{"formula": "a free-standing (111) film of 10 cation layers cut from polar orthorhombic (Pca21) HfO2", "case": "polar axis c, with 1 × (OH⁻ added on the positive face and H⁺ added on the negative face) per 45 Å² cell", "xc": "one-shot HSE06 on r2SCAN+rVV10 orbitals and geometries", "remark": "not checked against measurements; sensitive to the arrangement of H; the k-mesh can miss a band edge", "ionisation energy (polarization's positive face) [eV]": 7.29, "ionisation energy (polarization's negative face) [eV]": 6.45, "electron affinity (polarization's positive face) [eV]": 1.91, "electron affinity (polarization's negative face) [eV]": 1.06, "computed band gap (counting any surface states) [eV]": 5.4}
{"formula": "Ti_6/CH3–Si(111) (one CH3 on each top-layer Si atom)", "case": "most favorable adsorption geometry found, cluster unreacted with the surface", "xc": "HSE06+D3(BJ)//r2SCAN+rVV10", "remark": "the same calculation in r2SCAN+rVV10 missed its lab check; may include a change of the surface itself; includes a change of depth between the clusters; rests on an intact structure that is metastable against reacting with the surface; the program warned about an electronic state", "energy to split into adsorbed clusters of 4 and 2 atoms [eV]": 2.98}
{"formula": "hydroxylated anatase TiO2(001) with 4.7×10¹⁴ cm⁻² terminal OH groups", "case": "reaction O-H* + O-Ti(OEt)3* → (O)2Ti(OEt)2* + EtOH (later ligand exchange; following O-H* + Ti(OEt)4 → O-Ti(OEt)3* + EtOH; the grafted Ti is bonded to one O and one OH of the surface), 1.28 nm² simulation cell", "xc": "r2SCAN+rVV10", "Bader charge of the reacting H atom at the transition state [e]": 0.62}
{"formula": "wurtzite GaN", "sg": "P63mc", "case": "Mg on Ga's site next to Sn on Ga's site, charge 0", "xc": "r²SCAN", "Bader charge of Ga (one atom 3.9 Å from the defect's centre) [e]": 1.61, "Bader charge of Ga (mean over 2 atoms 4.2 Å from the defect's centre) [e]": 1.61, "Bader charge of Ga (mean over 2 atoms 4.5 Å from the defect's centre) [e]": 1.61, "Bader charge of N (one atom 4.5 Å from the defect's centre) [e]": -1.62}
{"formula": "zircon (ZrSiO4)", "case": "(F_O–Al_Si) defect complex, lowest-energy configuration for each charge state", "xc": "HSEsol", "remark": "the supercell may bias an open shell's anisotropy; not checked against measurements", "lowest principal value of the elastic dipole (positive if it expands the crystal) (charge -1, Fermi level at the valence band top) [eV]": 10.2, "middle principal value of the elastic dipole (positive if it expands the crystal) (charge -1, Fermi level at the valence band top) [eV]": 12.2, "highest principal value of the elastic dipole (positive if it expands the crystal) (charge -1, Fermi level at the valence band top) [eV]": 18.8}
{"formula": "(-111)-oriented monoclinic ZrO2 after surface hydroxylation (4.5 × 10¹⁴ OH/cm² in bridging sites)", "case": "Cl atom (bonded to Cl, and to O and Zr of the surface) of intact adsorbed Cl2, adsorption density 0.75 nm⁻²", "xc": "r2SCAN ΔSCF on r2SCAN+rVV10 geometries", "remark": "its lab check passed, but had no case like this; at best metastable, as a reacted form is lower; a bond of the surface opens; less sure, as electrons probably drifted into a level that the hole pulls down", "core-level Cl 2p3/2 binding energy (from the vacuum level of the adsorbate-free surface, calibrated to one measured line) [eV]": 205.09}
{"formula": "AlH adsorbed on Al-terminated D023-ZrAl3(110)", "xc": "rev-vdW-DF2", "shortest bond from adsorbate Al to surface Al [Å]": 2.55, "Al-H bond length within the adsorbate [Å]": 1.59}
{"formula": "bare Cu(111)", "case": "Ta atom (in Cl4Ta; bonded to 4 Cl, and to 4 Cu of the surface) of the adsorbed product of the step TaCl5 → TaCl4* + Cl*, coverage 1.14 per nm²", "xc": "r2SCAN ΔSCF on r2SCAN+rVV10 geometries", "remark": "not checked against measurements; the product may have lower forms; less sure for a transition metal in a compound", "core-level Ta 4f7/2 binding-energy shift (relative to Ta bonded to 5 Cl in gaseous TaCl5, after adding the adsorbate-free surface's work function) [eV]": -4.60, "initial-state part of the Ta 4f7/2 shift (relative to Ta bonded to 5 Cl in gaseous TaCl5, after adding the adsorbate-free surface's work function) [eV]": -1.34, "final-state (screening) part of the Ta 4f7/2 shift (relative to Ta bonded to 5 Cl in gaseous TaCl5, after adding the adsorbate-free surface's work function) [eV]": -3.26}